Calculated properties

Ba1 Lu2 O4 [Pnma], (1 0 0) slab
functional: r²SCAN
surface energy: 1.0 J/m2

Au2SbS2 [C2/m]
functional: G0W0 with spin-orbit coupling
calculated band gap: 1.2 eV

ThAlGe [Cmcm]
functional: r²SCAN
calculated band gap: 0.0 eV

Fe4 Ni5 [P4/mmm], (1 1 1) slab
functional: r²SCAN
surface energy: 2.7 J/m2

barium tin oxide [C2/c], (1 0 -1) slab
functional: HSE06, as a correction to r2SCAN
remark: about 1.1 eV less on a face of like energy
electron affinity by HSE06: 3.65 eV
ionisation energy by HSE06: 7.56 eV
measured: BaSnO3 (Pm-3m): electron affinity = 3.91 eV, ionisation energy = 7.01 eV

Ge1 In1 Se1 [R-3m]
functional: QSGW with the vertex
band gap by QSGW with the vertex: 1.08 eV
least direct gap by QSGW with the vertex: 1.08 eV

Bi3 Sb1 Te6 [R3m]
functional: r2SCAN+D4
net magnetic moment: 0.0 μB/atom

Al8 K1 Mg3 [P3m1], (0001) slab
functional: RPBE
remark: on the first side of (0001), nearest to Al and Mg
barrier to splitting gaseous H2 in RPBE: 0.83 eV
transition-state energy for splitting H2 in RPBE: 0.83 eV
energy of H2's fragments side by side in RPBE: 0.14 eV

Ca3 O7 Sn2 [Cmc21]
functional: QSGW
least direct gap by QSGW: 6.39 eV

Ge3 La1 [R-3m]
functional: r2SCAN+rVV10
elongation of the equilibrium shape: 1
flatness of the equilibrium shape: 1.17
share of the equilibrium shape on its main form of face: 27 %
mean surface energy of the equilibrium shape: 0.795 J/m²
formation energy of a 5 nm particle: -0.370 eV per atom
sphericity of the equilibrium shape: 0.95

Bi4 Cs1 Se7 [C2/m]
functional: r²SCAN
bulk modulus: 20 GPa

Ca1 Mg1 S2 [R-3m]
functional: r2SCAN+rVV10
elongation of the equilibrium shape: 1
flatness of the equilibrium shape: 1
share of the equilibrium shape on its main form of face: 100 %
mean surface energy of the equilibrium shape: 0.603 J/m²
formation energy of a 5 nm particle: -1.952 eV per atom
sphericity of the equilibrium shape: 0.81